Within r²SCAN, CuGa2/3C-SiC(001) is found to have an interface energy per unit area of 1.90 J/m2. NiSi2/c-BN(110) was studied in r2SCAN with HSE06 band edges (remark: this method failed its lab check), where its φBn equals 2.62 eV and its φBp equals 3.16 eV.